Simulation summary

Formula; System; Functional; Remark; Result
atomic S on the Al-terminated RuAl(100) surface; 1.4 S atoms/nm², most stable site; RPBE on rescaled rev-vdW-DF2 geometries; the same calculation in rev-vdW-DF2 missed its lab check on pure metals; E_ads(S) vs. H₂S(g) − H₂(g) (exothermic if < 0) -1.43 eV
reaction CF₃OCF=CF₂(g) + e⁻ → CF₂OCFCF₂(g) + F⁻(g); parent molecule: perfluoro(methyl vinyl ether); B2GP-PLYP-D3(BJ)//ωB97X-D3(BJ); not checked against measurements; thermodynamic threshold (T = 0 K) 1.97 eV
Cl⁻ formation from gaseous GaCl₃(CO) by electron-induced ion-pair dissociation, leaving GaCl₂(CO)⁺; -; ωB97M-V//ωB97X-D3(BJ); not checked against measurements; thermodynamic threshold (T = 0 K) 8.15 eV
In₂S₃ monolayer (α-In₂Se₃ prototype); at +2% biaxial strain, uniform polarization reversal at fixed lattice, starting with the fourfold metal below and sixfold above, s is the path length over all atoms; r2SCAN+rVV10; not checked against measurements; "energy relative to the start at s = 2.17 Å 30.8 meV per 5-atom cell; energy relative to the start at s = 2.47 Å 31.7 meV per 5-atom cell"